According to PBE0-D3(BJ)/SMD//B3LYP-D4, the aqueous cleavage of the Ga-As bond of Ga(OH)2(H2O)-AsH2 (a cluster model of GaAs) by water (4 further explicit waters, in pure water, hydrolysis) (remark: this method missed its lab check; in ωB97M-V/SMD it lies below a neighboring minimum, so is no barrier from that side; includes the metal's uptake of water; the metal may hold too few waters) has a Gibbs energy of the second transition state relative to the separated reactants (Ga-As breaks, 25 °C) of 26.9 kJ/mol.